compound, space group, theory, result
trigonal N₄Y₃Zr₂, No. 164, r2SCAN+rVV10, shear modulus μ 76.8 GPa; modulus of elasticity 197 GPa; Poisson ratio (ν) 0.29; theoretical density 6.17 g/cm^3; hydrostatic bulk modulus 153 GPa; AU 2.1
SrCuF4, Cmc21, HSE06 hybrid DFT, theoretical direct band gap 4.70 eV
orthorhombic AuSY₂, No. 63, r2SCAN meta-GGA, compression modulus 93 GPa
trigonal AtGaO₆Sr, No. 163, r2SCAN meta-GGA, volume 14 Å3/atom